When scandium zinc indium oxide (ScZnInO4) (R3m) ((0001) in-plane biaxial strain of +1.5%, no out-of-plane cell relaxation) is calculated with GGA-PBEsol, the total energy per atom referenced to zero strain is 6.374 meV per atom and the half-trace of the in-plane stress tensor (compression negative) is 5.592 GPa.
When intermetallic CoFe (Cmm2) (under biaxial strain of +1.5% in the (010) plane) is calculated with WC (remark: doubtful: it includes the strain energy of another functional's geometry), the total energy per atom referenced to zero strain is 3.136 meV per atom.